When the Σ99 (557)[1-10] symmetric tilt grain boundary in diamond-cubic Ge is calculated with r2SCAN (remark: a lower structure may exist; may depend on the cell's size), the smallest Ge-Ge interatomic spacing is 2.38 angstrom.